Calculated properties

rock-salt LiBr by r2SCANh -> computed E_gap 6.5 eV; vs measured: band gap = 7.6 eV (NaCl structure)